Computed values

DFT-r2SCAN predicts that the (010) Br3FeTl surface (Pnma) (5.7 Å film) has a magnetization M of 0.80 μB/atom.
DFT-r2SCAN predicts that Co2InY (Pmma) has a magnetization M of 0.82 μB/atom.